DFT results

Formula  Space group  Method  Plasma frequency along a [eV]  Plasma frequency along b [eV]  Plasma frequency along c [eV]  Highest plasma frequency of any direction [eV]
Rb2Sb3Te6  C2/m  r2SCAN+rVV10  2.38  2.35  0.79  2.38
tetragonal niobium sulfide Nb₃S₂  No. 139  r2SCAN+rVV10  5.20  5.20  2.43  5.20
Ni3GeH  Pm-3m  r2SCAN+rVV10  4.70  4.70  4.70  4.70
SrInBi  Pnma  r2SCAN+rVV10  1.09  1.69  1.34  1.69